DFT results

* La(CN2)F in P21/m, at 600 K: r2SCAN κ<sub>lat</sub> 1.7 W/(m K), κ<sub>L</sub> (isotopically pure) 1.7 W/(m K), lattice thermal conductivity of a polycrystal with 100 nm grains 1.5 W/(m K), thermal diffusivity due to phonons 0.66 mm²/s, C<sub>V</sub> per unit volume 2.65 MJ/(m³ K), anharmonic phonon linewidth as a percentage of phonon frequency (weighted by heat capacity) 7.7
* Th3P4-type Th<sub>3</sub>As<sub>4</sub>: r2SCAN+rVV10 and r2SCAN highest thickness-shear piezoelectric coupling K² 1.0 %, largest thin-film piezoelectric coefficient e<sub>31</sub>,f 0.47 C/m2, maximum piezoelectric energy-harvesting figure of merit (FOM) 0.76 GPa
* CsGdMo<sub>2</sub>O<sub>8</sub> in P2/c: r2SCAN and HSE06 frequency of the strongest IR mode 762 1/cm, integrated molar absorption coefficient of the strongest IR band 2412 km/mol, total intensity of the IR-active modes 8528 km/mol, wavenumber of the highest-lying longitudinal polar phonon 966 1/cm
* Rb2PdI2Br4 in I4/mmm, electrons: HSE06+SOC 600 K Seebeck coefficient when doped to 1e+18 carriers per cubic centimeter -524 uV/K, 600 K Seebeck coefficient when doped to 1e+19 carriers per cubic centimeter -329 uV/K, 600 K Seebeck coefficient when doped to 1e+20 carriers per cubic centimeter -161 uV/K, 600 K Seebeck coefficient when doped to 1e+21 carriers per cubic centimeter -46 uV/K